Calculated properties

compound, symmetry, system, theory, result, experimental value
HfSSe, P3m1, +3% biaxial strain in the (0001) plane, r²SCAN+D3(BJ)-ATM, lowest optical phonon at the zone centre (negative if imaginary) 110.1 cm⁻¹, -
NV₂, I4₁/amd, -, PET-MAD-S 1.6 (machine-learned potential), lowest optical phonon at the zone centre (negative if imaginary) 181.4 cm⁻¹, -
defect chalcopyrite ZnGa2Se4, I-4, -, PET-OMat-S (machine-learned potential), lowest optical phonon at the zone centre (negative if imaginary) 78.38 cm⁻¹, -
OPb, -, "2D form, +1% uniaxial strain along a shortest lattice vector", DFT (PBEsol), lowest optical phonon at the zone centre (negative if imaginary) 52.40 cm⁻¹, -
O₂Ti (anatase), -, at 12 GPa, DFT (PBE), lowest optical phonon at the zone centre (negative if imaginary) 149.0 cm⁻¹; mean electronic relative permittivity 6.681; long-wavelength refractive index (mean over directions) 2.585; birefringence (extraordinary less ordinary index) -0.135, "O2Ti (anatase, I41/amd) at ambient pressure: electronic permittivity 6.25 (at 600 nm), refractive index 2.52 (mean index), size of the birefringence 0.073 (at 589 nm)"
GeSi, Ama2, +1% uniaxial strain along [010], GFN1-xTB (tight binding), lowest optical phonon at the zone centre (negative if imaginary) 60.01 cm⁻¹, -
wurtzite CdSe, P6₃mc, -0.5% uniaxial strain along [0001], DFT (PBE), lowest optical phonon at the zone centre (negative if imaginary) 35.20 cm⁻¹, -
Al₃As₂GaP₂, Pm, "+2% biaxial strain in the (001) plane, other dimensions held", DFT (PBE), lowest optical phonon at the zone centre (negative if imaginary) 88.31 cm⁻¹; mean electronic relative permittivity 9.897; long-wavelength refractive index (mean over directions) 3.146, -
trigonal Mg₃Sb₂, -, -, DFT (r2SCAN), lowest optical phonon at the zone centre (negative if imaginary) 77.59 cm⁻¹, -
wurtzite MgO, P63mc, -2.4% uniaxial strain along [1-100], SCAN, lowest optical phonon at the zone centre (negative if imaginary) 187.2 cm⁻¹, -
HgZn, P4/mmm, -, DFT (r2SCAN), lowest optical phonon at the zone centre (negative if imaginary) 49.69 cm⁻¹, -
WMoRh6, P-6m2, -, MACE-MPA-0 (machine-learned potential), lowest optical phonon at the zone centre (negative if imaginary) 103.6 cm⁻¹, -
CdO₂Zn, P4̄m2, -1.2% biaxial strain in the (001) plane, PET-MAD-S 1.6 (machine-learned potential), lowest optical phonon at the zone centre (negative if imaginary) 96.68 cm⁻¹, -
GaInSSe, P6̄m2, -, MACE-MPA-0+D3(BJ) (machine-learned potential), lowest optical phonon at the zone centre (negative if imaginary) 20.82 cm⁻¹, -
TaNbIr2, P4/mmm, +1.6% biaxial strain in the (001) plane, optB88-vdW, lowest optical phonon at the zone centre (negative if imaginary) 86.12 cm⁻¹, -
2H-Ag, -, "-3.6% biaxial strain in the (0001) plane, other dimensions held", PET-OMAD-S (machine-learned potential), lowest optical phonon at the zone centre (negative if imaginary) 75.08 cm⁻¹, -
ClHNa₂, R3̄m, +0.5% biaxial strain in the (10-10) plane, DFT (PBE), lowest optical phonon at the zone centre (negative if imaginary) 119.5 cm⁻¹; mean electronic relative permittivity 2.760; long-wavelength refractive index (mean over directions) 1.661, -
Ba₂O₆PV, P4/mmm, -, PET-OMat-S (machine-learned potential), lowest optical phonon at the zone centre (negative if imaginary) -590.0 cm⁻¹, -
CoGePd, P6̄2m, -, SevenNet-l3i5 (machine-learned potential), lowest optical phonon at the zone centre (negative if imaginary) 69.95 cm⁻¹, -
In₂O₅Zn₂, P6₃/mmc, -, DFT (PBE), lowest optical phonon at the zone centre (negative if imaginary) 32.52 cm⁻¹, -
Ga4P2AsSb, R3m, -, DFT (r2SCAN), lowest optical phonon at the zone centre (negative if imaginary) 40.09 cm⁻¹, -
NiAs-type NbS, P6₃/mmc, +2% biaxial strain in the (0001) plane, CHGNet 0.3.0 (machine-learned potential), lowest optical phonon at the zone centre (negative if imaginary) -123.0 cm⁻¹, -
rutile F₂Zn, -, +1.5% shear strain between [001] and [100], DFT (PBE), lowest optical phonon at the zone centre (negative if imaginary) 71.24 cm⁻¹; mean electronic relative permittivity 2.567; long-wavelength refractive index (mean over directions) 1.602, "unstrained F2Zn (rutile, P42/mnm): refractive index 1.497 (single crystal)"
NbSiC2, P3m1, -, PET-MAD-S 1.6 (machine-learned potential), lowest optical phonon at the zone centre (negative if imaginary) 107.7 cm⁻¹, -